Calculated properties

Compound, Space group, Theory, Bulk modulus K [GPa]
intermetallic TaNb2W4Mo, R-3m, PBEsol, 266